First-principles data

HSE12s predicts that the (11-20) facet of AsCuMg (P3m1, No. 156) (8.2 Å film) has an E<sub>vac</sub> − E<sub>CBM</sub> of 3.80 eV.